[HISS] an O vacancy with added 2 H near the interface of orthorhombic Hf0.5Zr0.5O2(100) on amorphous Al2O3, 0.7 Å into the amorphous Al2O3 from interface 1 (remark: one site in one model; a metastable level in HSE06; the same calculation in HSE06 missed its lab check): Fermi energy, from the orthorhombic Hf₀.₅Zr₀.₅O₂ VBM, at which charge states +2 and +1 are equally stable = 5.77 eV, Fermi energy, from the orthorhombic Hf₀.₅Zr₀.₅O₂ VBM, at which charge states +1 and 0 are equally stable = 3.20 eV
[HISS] F-decorated V_O near the interface between the (100) face of orthorhombic Hf₀.₅Zr₀.₅O₂ and amorphous SiO₂, 1.9 Å from interface 1 on the amorphous SiO₂ side (remark: one site in one model; the same calculation in HSE06 missed its lab check): Fermi energy, from the orthorhombic Hf₀.₅Zr₀.₅O₂ VBM, at which charge states +1 and -1 are equally stable = 4.02 eV